{"compound": "SnSi4C5", "space_group": "P3m1", "system": "-0.8% biaxial strain in the (0001) plane", "method": "PBE0@PBE", "theoretical energy gap [eV]": 2.0}